Computed values

[r2SCAN+rVV10] C36H34CoN2O6 (space group P-1): electron density of states mass = 2.4 m_e, effective density of conduction states at 300 K = 9.3e+19 per cm³, distance to the next conduction band of its spin = 0.39 eV, distance to the conduction bottom of the other spin = 0.00 eV, hole mass = 19 m_e, hole density of states mass = 7.1 m_e
[DFT-r2SCAN] CdCrO4 (space group C2/m): electron density of states mass = 3.7 m_e, effective density of conduction states at 300 K = 1.8e+20 per cm³, distance to the next conduction band = 0.13 eV, hole mass = 4.5 m_e, hole density of states mass = 4.5 m_e, effective density of valence states at 300 K = 2.4e+20 per cm³
[r2SCAN+rVV10] Rb2SeBr4 (space group I4/mmm): electron density of states mass = 3.1 m_e, effective density of conduction states at 300 K = 1.4e+20 per cm³, distance to the next conduction band = 0.79 eV, hole mass = 7.7 m_e, hole density of states mass = 11 m_e, effective density of valence states at 300 K = 8.9e+20 per cm³
[DFT-r2SCAN] NaBaAgGeS4 (space group I-4): electron density of states mass = 0.62 m_e, effective density of conduction states at 300 K = 1.2e+19 per cm³, distance to the next conduction band = 1.09 eV, hole mass = 1.3 m_e, hole density of states mass = 1.3 m_e, effective density of valence states at 300 K = 3.5e+19 per cm³
[r2SCAN+rVV10] Cs3LaY2S6 (space group C2/m): electron density of states mass = 1.2 m_e, effective density of conduction states at 300 K = 3.4e+19 per cm³, distance to the next conduction band = 0.51 eV, hole mass = 1.3 m_e, hole density of states mass = 2.2 m_e, effective density of valence states at 300 K = 8.5e+19 per cm³
[r2SCAN+rVV10] C13H16O4 (space group P-1): electron density of states mass = 11 m_e, effective density of conduction states at 300 K = 9.8e+20 per cm³, distance to the next conduction band = 0.00 eV, hole mass = 3.3 m_e, hole density of states mass = 5.5 m_e, effective density of valence states at 300 K = 3.2e+20 per cm³
[DFT-r2SCAN] K5TaO5 (space group C2/c): electron density of states mass = 0.57 m_e, effective density of conduction states at 300 K = 1.1e+19 per cm³, distance to the next conduction band = 0.86 eV, hole mass = 21 m_e, hole density of states mass = 24 m_e, effective density of valence states at 300 K = 3e+21 per cm³
[DFT-r2SCAN] Na6RhF12 (space group P-1): electron density of states mass = 14 m_e, effective density of conduction states at 300 K = 1.3e+21 per cm³, distance to the next conduction band of its spin = 0.00 eV, distance to the conduction bottom of the other spin = 2.36 eV, hole mass = 13 m_e, hole density of states mass = 11 m_e
[r2SCAN+rVV10] CsRuCl6 (space group R-3m): electron density of states mass = 22 m_e, effective density of conduction states at 300 K = 2.6e+21 per cm³, distance to the next conduction band of its spin = 0.02 eV, hole mass = 2.0 m_e, hole density of states mass = 2.1 m_e, effective density of valence states at 300 K = 7.4e+19 per cm³
[DFT-r2SCAN] CsK3Cd2Sn2 (space group Pm): electron density of states mass = 0.87 m_e, effective density of conduction states at 300 K = 2e+19 per cm³, distance to the next conduction band = 0.69 eV, hole mass = 1.4 m_e, hole density of states mass = 2.1 m_e, effective density of valence states at 300 K = 7.8e+19 per cm³
[r2SCAN+U] TiVO4 (space group P21/c): electron density of states mass = 3.9 m_e, effective density of conduction states at 300 K = 2e+20 per cm³, distance to the next conduction band of its spin = 0.00 eV, distance to the conduction bottom of the other spin = 0.80 eV, hole mass = 9.9 m_e, hole density of states mass = 8.4 m_e
[r2SCAN+rVV10] Rb2ZnU3S8 (space group R3m): electron density of states mass = 4.7 m_e, effective density of conduction states at 300 K = 2.6e+20 per cm³, distance to the next conduction band of its spin = 0.04 eV, distance to the conduction bottom of the other spin = 0.90 eV, hole mass = 41 m_e, hole density of states mass = 14 m_e